Relaxed structures from a DFT study of an ordered monolayer of the carboxylic acid C19H38O2 (R-COOH → RCOO* + H*, R = octadecyl, H* on a surface anion) on bare GaN(10-10)

They can include metastable forms, forms that only their symmetry keeps from distorting, and reference structures, such as a clean host or a free molecule. Many lattices were held, and may come from another functional. Learned potentials proposed many of the starting structures, and made any amorphous part.

A slab (38 C, 40 Ga, 76 H, 40 N and 4 O atoms), relaxed in rev-vdW-DF2 with the first 40 atoms held:
198
Lattice="-13.6372 -1.5158 0 -0.3234 -6.0632 0 0 0 54" pbc="T T F"
N -5.444 -6.62 1
N -13.497 -5.104 1
N -2.652 -5.104 1
N -10.705 -3.588 1
N -7.912 -2.072 1
Ga -12.642 -6.679 1.248
Ga -9.85 -5.163 1.248
Ga -7.057 -3.647 1.248
Ga -4.265 -2.131 1.248
Ga -1.473 -0.616 1.248
Ga -4.343 -5.317 1.797
Ga -12.396 -3.802 1.797
Ga -1.551 -3.802 1.797
Ga -9.604 -2.286 1.797
Ga -6.812 -0.77 1.797
N -10.855 -6.64 1.881
N -8.063 -5.125 1.881
N -5.271 -3.609 1.881
N -13.324 -2.093 1.881
N -2.479 -2.093 1.881
N -4.051 -5.856 3.729
N -12.104 -4.341 3.729
N -1.259 -4.341 3.729
N -9.312 -2.825 3.729
N -6.519 -1.309 3.729
Ga -11.179 -6.043 3.779
Ga -0.334 -6.043 3.779
Ga -8.387 -4.527 3.779
Ga -5.595 -3.012 3.779
Ga -2.803 -1.496 3.779
N -12.261 -7.38 4.649
Ga -5.745 -6.065 4.622
N -9.469 -5.864 4.649
Ga -2.953 -4.549 4.622
N -6.677 -4.348 4.649
Ga -11.006 -3.033 4.622
Ga -0.161 -3.033 4.622
N -3.885 -2.832 4.649
Ga -8.214 -1.517 4.622
N -1.093 -1.316 4.649
Ga -12.57 -6.828 6.523
N -5.436 -6.612 6.489
Ga -9.778 -5.293 6.515
N -13.495 -5.108 6.487
N -2.662 -5.104 6.496
Ga -6.974 -3.79 6.514
N -10.715 -3.581 6.515
Ga -4.187 -2.27 6.513
N -7.911 -2.072 6.488
Ga -1.399 -0.754 6.521
Ga -7.135 -6.807 7.387
N -10.86 -6.606 7.444
Ga -4.35 -5.309 7.441
N -8.084 -5.097 7.436
Ga -12.438 -3.787 7.418
Ga -1.561 -3.785 7.406
N -5.274 -3.59 7.431
Ga -9.607 -2.254 7.396
N -13.339 -2.072 7.434
N -2.502 -2.068 7.436
N -1.244 -4.36 9.233
N -6.499 -1.321 9.219
Ga -11.232 -6.082 9.323
Ga -8.303 -4.519 9.316
N -12.133 -4.376 9.339
Ga -5.622 -3.069 9.299
N -9.282 -2.828 9.316
Ga -2.732 -1.488 9.323
N -4.055 -5.87 9.352
Ga -0.015 -0.03 9.366
Ga -11.09 -2.907 9.931
Ga -2.923 -4.521 10.127
N -3.88 -2.848 10.148
Ga -8.186 -1.452 10.088
N -12.264 -7.389 10.198
Ga -5.817 -6.005 10.165
N -9.477 -5.85 10.151
N -6.67 -4.34 10.241
Ga -0.27 -2.975 10.189
N -1.101 -1.31 10.233
H -9.587 -5.615 11.148
H -4.023 -2.55 11.123
O -7.645 -1.542 11.943
O -5.444 -0.995 11.939
O -2.364 -4.731 11.969
O -0.249 -3.898 11.986
C -1.147 -4.709 12.397
C -6.44 -1.676 12.371
H -7.681 -4.037 12.616
H -1.882 -1.123 12.806
H -13.214 -1.72 13.033
H -5.342 -3.313 13.167
C -0.779 -5.734 13.447
C -6.23 -2.718 13.449
C -7.474 -3.593 13.607
H -8.919 -5.899 13.669
H -8.334 -2.944 13.845
C -1.607 -0.627 13.755
H -2.813 -6.1 14.057
H -2.862 -3.02 14.055
H -0.41 -5.201 14.344
H -6.575 -5.403 14.406
H -5.954 -2.199 14.387
H -0.494 -2.337 14.517
C -7.404 -4.708 14.643
C -8.736 -5.463 14.67
H -10.022 -1.651 14.668
H -9.554 -4.736 14.84
C -1.342 -1.692 14.82
C -2.606 -2.538 15.02
H -4.12 -4.803 15.22
H -3.449 -1.854 15.24
H -7.184 -4.295 15.648
H -7.694 -1.238 15.567
C -8.835 -6.569 15.716
H -11.453 -3.536 15.691
C -9.855 -1.235 15.682
H -10.996 -6.57 15.845
H -1.048 -1.22 15.78
H -1.726 -4.316 15.909
C -2.553 -3.609 16.11
C -3.873 -4.38 16.213
H -5.094 -0.628 16.299
H -4.689 -3.669 16.445
H -9.126 -3.074 16.557
H -8.672 -6.142 16.725
C -11.284 -3.102 16.697
C -9.952 -2.354 16.716
H -12.858 -5.414 16.763
H -12.113 -2.386 16.859
H -3.057 -6.214 17.033
H -2.317 -3.141 17.086
C -5.206 -6.266 17.3
C -3.879 -5.505 17.251
H -6.441 -2.516 17.357
H -6.03 -5.554 17.5
H -10.522 -4.92 17.589
H -9.786 -1.932 17.728
C -12.678 -4.971 17.763
C -11.355 -4.208 17.75
H -0.601 -5.775 17.868
H -13.511 -4.261 17.929
H -4.095 -2.033 18.153
H -3.657 -5.086 18.252
C -4.923 -1.324 18.341
H -7.817 -4.393 18.411
C -6.251 -2.084 18.36
H -7.079 -1.372 18.537
H -11.889 -6.778 18.654
C -12.724 -6.07 18.824
H -11.178 -3.767 18.752
C -0.406 -5.326 18.862
H -1.239 -4.619 19.04
H -1.624 -1.6 19.01
H -5.477 -3.908 19.233
H -4.731 -0.899 19.346
C -7.634 -3.959 19.415
C -6.308 -3.197 19.406
H -9.188 -6.297 19.487
H -8.465 -3.247 19.586
H -12.914 -2.581 19.746
H -12.535 -5.622 19.82
C -0.108 -0.357 19.929
C -1.427 -1.127 19.993
H -2.981 -3.425 20.159
H -2.26 -0.416 20.154
H -6.865 -5.783 20.296
H -6.127 -2.765 20.41
C -9.021 -5.83 20.478
C -7.694 -5.069 20.465
H -9.854 -5.113 20.614
H -10.269 -2.056 20.582
H -13.861 -7.483 20.918
H -0.617 -2.904 20.926
C -1.454 -2.197 21.085
C -2.767 -2.978 21.151
H -4.315 -5.317 21.294
H -3.603 -2.279 21.351
H -7.929 -1.55 21.431
H -7.514 -4.633 21.467
C -9.093 -6.904 21.564
C -10.088 -1.615 21.582
H -11.648 -3.949 21.66
H -11.249 -6.976 21.756
H -1.93 -4.778 22.001
H -1.264 -1.721 22.067
C -2.764 -4.083 22.209
C -4.079 -4.86 22.27
H -4.92 -4.197 22.532
H -9.286 -3.421 22.453
H -8.935 -6.431 22.553
C -11.443 -3.498 22.646
C -10.125 -2.724 22.635
H -12.292 -2.836 22.885
H -4.041 -5.668 23.018
H -2.548 -3.638 23.198
H -11.433 -4.312 23.389
H -9.944 -2.284 23.632

A slab (38 C, 40 Ga, 76 H, 40 N and 4 O atoms), relaxed in rev-vdW-DF2 with the first 40 atoms held:
198
Lattice="-2.1454 10.6106 0 -8.053 1.5158 0 0 0 54" pbc="T T F"
N -2.328 0.959 1
N -7.589 3.991 1
N -4.797 5.507 1
N -2.005 7.022 1
N -7.266 10.054 1
Ga -6.734 2.416 1.248
Ga -3.942 3.932 1.248
Ga -1.15 5.448 1.248
Ga -6.411 8.479 1.248
Ga -3.619 9.995 1.248
Ga -1.228 2.262 1.797
Ga -6.489 5.293 1.797
Ga -3.697 6.809 1.797
Ga -8.957 9.841 1.797
Ga -6.165 11.357 1.797
N -4.948 2.455 1.881
N -2.155 3.97 1.881
N -7.416 7.002 1.881
N -4.624 8.518 1.881
N -9.885 11.549 1.881
N -0.935 1.723 3.729
N -6.196 4.754 3.729
N -3.404 6.27 3.729
N -8.665 9.302 3.729
N -5.873 10.818 3.729
Ga -0.011 0.02 3.779
Ga -5.272 3.052 3.779
Ga -2.48 4.567 3.779
Ga -7.74 7.599 3.779
Ga -4.948 9.115 3.779
Ga -2.63 1.514 4.622
N -6.354 1.715 4.649
N -3.561 3.231 4.649
Ga -7.89 4.546 4.622
Ga -5.098 6.062 4.622
N -8.822 6.263 4.649
Ga -2.306 7.578 4.622
N -6.03 7.778 4.649
N -3.238 9.294 4.649
Ga -7.567 10.609 4.622
N -2.347 0.962 6.499
Ga -6.649 2.273 6.52
Ga -3.874 3.793 6.518
N -7.588 3.987 6.488
Ga -1.072 5.304 6.52
N -4.805 5.512 6.507
N -2.007 7.021 6.484
Ga -6.335 8.337 6.521
Ga -3.548 9.866 6.51
N -7.25 10.066 6.5
Ga -1.244 2.283 7.393
N -2.185 3.993 7.434
Ga -6.517 5.307 7.413
Ga -3.7 6.839 7.396
N -7.428 7.022 7.426
N -4.63 8.556 7.442
Ga -8.959 9.859 7.39
N -9.903 11.567 7.416
Ga -4.031 0.767 7.461
N -4.953 2.487 7.464
N -0.919 1.717 9.226
N -8.657 9.287 9.219
Ga -7.991 1.551 9.284
Ga -2.408 4.564 9.317
N -6.199 4.711 9.331
N -3.387 6.255 9.304
Ga -4.993 9.088 9.322
Ga -5.307 2.978 9.361
Ga -7.744 7.565 9.351
N -5.875 10.82 9.391
Ga -5.187 6.202 9.922
Ga -7.979 4.642 10.133
Ga -2.286 7.614 10.105
N -3.234 9.294 10.139
Ga -2.566 1.53 10.176
N -6.37 1.702 10.229
N -3.538 3.206 10.216
N -8.833 6.289 10.21
N -6.039 7.784 10.186
Ga -7.671 10.654 10.168
H -3.374 9.56 11.124
H -3.672 3.508 11.192
O -1.788 1.1 11.968
O -7.952 3.9 11.971
O -1.862 7.356 11.97
O -7.823 9.786 11.987
C -0.634 1.459 12.44
C -8.738 9.041 12.47
H -7.291 6.77 12.653
H -6.294 1.684 12.782
H -6.322 8.104 13.282
C -7.16 7.428 13.529
C -6.648 2.122 13.731
C -8.179 2.238 13.661
H -5.387 5.342 13.745
C -8.429 8.263 13.721
H -2.75 10.339 13.683
H -6.207 3.133 13.786
H -6.678 10.923 13.91
H -1.244 6.112 13.959
H -0.514 1.265 14.546
H -4.685 6.76 14.536
H -8.28 8.973 14.552
C -5.443 5.962 14.663
H -4.068 1.761 14.809
C -6.826 6.599 14.762
C -6.185 1.274 14.921
H -3.525 3.986 14.899
H -7.592 5.811 14.906
H -4.922 9.48 14.937
C -6.854 11.47 14.855
H -8.953 10.97 14.974
H -6.865 7.237 15.667
C -3.668 4.565 15.834
H -2.953 5.409 15.779
H -4.282 10.856 15.843
H -6.376 1.817 15.867
C -5.09 5.112 15.878
C -5.005 10.022 15.901
H -1.78 2.558 16.045
H -5.807 4.272 15.965
H -3.076 7.996 15.966
C -6.42 10.593 16.037
H -7.133 9.754 16.152
H -5.22 5.717 16.797
H -1.186 3.96 16.942
C -3.183 8.534 16.93
H -2.465 9.375 16.889
C -1.913 3.126 16.989
C -3.33 3.688 17.035
H -9.291 8.03 17.038
C -4.606 9.089 17.048
H -6.491 11.172 16.978
H -4.056 2.854 17.095
H -5.323 8.248 17.104
H -8.099 2.603 17.171
H -3.464 4.273 17.965
C -9.421 8.576 17.994
H -8.711 9.424 17.957
H -4.702 9.632 18.009
C -8.218 3.171 18.114
H -7.487 4.002 18.059
H -7.49 6.552 18.13
H -3.508 6.752 18.118
C -2.798 7.6 18.081
H -2.31 1.396 18.224
C -1.579 2.226 18.175
H -8.489 11.736 18.276
H -6.904 7.953 19.035
H -2.921 8.139 19.041
H -5.729 2.533 19.149
H -1.707 2.798 19.115
C -7.619 7.109 19.08
C -6.455 1.698 19.217
H -5.722 5.05 19.244
H -1.707 5.293 19.2
C -9.046 7.655 19.158
C -7.871 2.264 19.293
H -2.691 10.525 19.341
H -6.718 10.256 19.382
H -5.111 6.469 20.102
H -9.173 8.204 20.112
H -3.95 1.07 20.221
H -7.993 2.828 20.239
C -5.834 5.634 20.178
H -7.976 5.361 20.306
C -7.254 6.198 20.254
C -6.818 10.847 20.314
H -3.97 3.544 20.377
C -8.236 11.412 20.398
H -4.945 8.794 20.478
H -8.96 10.578 20.461
H -3.322 4.987 21.167
H -7.374 6.76 21.202
H -6.203 1.373 21.341
C -4.055 4.166 21.29
H -4.294 10.211 21.313
C -5.465 4.754 21.374
C -5.029 9.388 21.41
H -2.149 2.105 21.533
H -6.2 3.93 21.464
C -6.437 9.974 21.509
H -3.139 7.321 21.57
H -7.17 9.15 21.607
H -1.507 3.559 22.331
H -5.557 5.346 22.305
C -2.256 2.754 22.419
H -2.483 8.721 22.448
H -6.522 10.569 22.439
C -3.67 3.328 22.51
C -3.243 7.923 22.489
H -4.4 2.506 22.632
C -4.65 8.509 22.603
H -5.388 7.691 22.697
H -2.001 2.152 23.306
H -3.001 7.271 23.344
H -3.759 3.953 23.419
H -4.732 9.103 23.531
